AlSr [R-3m, #166]
functional: r2SCAN
resistivity times mean free path, ρλ (along c): 100.1 10⁻¹⁶ Ω m²

Al3P2Sb [P3m1], -2.4% uniaxial strain along [11-20]
functional: PBEsol
energy relative to the unstrained cell: 4.344 meV/atom
uniaxial stress, positive in tension: -2.080 GPa

Hf4RhZn [P4/mmm, #123]
functional: GAM
density of states within about 0.4 eV of the Fermi level: 0.691 states/eV per atom

zirconium orthogermanate [Cmmm, #65]
functional: HSE06
calculated band gap: 3.1 eV

La2SiZn [Pmc21, #26]
functional: PBEsol
remark: without LO-TO splitting
highest zone-center phonon: 275 cm⁻¹

CoCuAl2 [Fm-3m]
functional: r2SCAN
density: 6.077 g/cm³
mean distance to the nearest neighbour: 2.502 Å
lattice constant a: 5.778 Å
mean distance from the Co site to its 8 nearest neighbours: 2.502 Å

TiPdIn [P63/mmc], on the lattice of TiPdAl
functional: r2SCAN
resistivity times mean free path, ρλ (along c): 4.783 10⁻¹⁶ Ω m²

copper cadmium germanium selenide [I-4, #82], in the Cu2ZnGeSe4 lattice
functional: PBEsol
lowest optical phonon at the zone centre (negative if imaginary): 39.73 cm⁻¹

C3Mg2N6Zn [C2/m, #12], at p = 16 GPa
functional: HISS+SOC
volume: 9 Å³ per atom

LiMgN3O6 [R3m, #160]
functional: SevenNet-0 (machine-learned potential)
lowest optical phonon at the zone centre (negative if imaginary): 76.37 cm⁻¹

Ag2In3 [P-3m1, #164]
functional: rev-vdW-DF2
formation energy: 0.0 eV per atom

AgRbSi2 [P4/mmm, #123]
functional: r2SCAN
remark: without LO-TO splitting
highest zone-center phonon: 696 cm⁻¹